Calculated properties

We ran B3LYP on TiGeO₄ (Cmmm, no. 65) (under biaxial strain of +1.6% in the (001) plane) and found that its calculated band gap is 3.10 eV.
We ran DFT (r2SCAN) on WS₃ (P6/mmm, no. 191) (remark: doubtful: it includes the strain energy of another functional's geometry) and found that its formation energy is -0.06 eV per atom.